Computed values

1. (100)-oriented Ti₂Mo₃ surface (space group C2/m), 19.0 Å film: EAM (force field) surface energy 1.7 J/m²